C16H22Br2N2 (P-1) by r2SCAN+rVV10 => formation energy from the elements -0.1 eV/atom
GaCuAu₂ (P4/mmm) by r2SCAN => reflectance at a wavelength of 450 nm 55 %, reflectance at a wavelength of 550 nm 65 %, reflectance at a wavelength of 633 nm 72 %, reflectance at a wavelength of 650 nm 72 %
SnCdTl₂Te₄ (I4̄2m) by r2SCAN+rVV10 => bulk modulus B 27 GPa
YCsTe₃O₈ (R3̄) by r2SCAN => NN Te–O separation 1.85 angstrom, NN Y–O separation 2.26 angstrom, NN Cs–O separation 3.11 angstrom
CuTi₄C₂ (Cmcm) by r2SCAN => mean net atomic charge of Ti from Bader analysis 1.44 e, mean net atomic charge of Cu from Bader analysis -1.66 e, mean net atomic charge of C from Bader analysis -2.05 e
ScKS₂ (P6₃/mmc) by r2SCAN shifted to the HSE06 gap => refractive index for 589 nm light polarised normal to the c axis 2.43, refractive index along the c axis at 589 nm 2.25
Cu₂SrF₁₁ (I4/mcm) by r2SCAN => average Bader volume of Sr 16.3 Å^3, average Bader volume of Cu 7.2 Å^3, average Bader volume of F 14.5 Å^3
Rh₂Ni₂TiHf₂As₄ (Pm) by r2SCAN => theoretical Eg (with SOC) 0.00 eV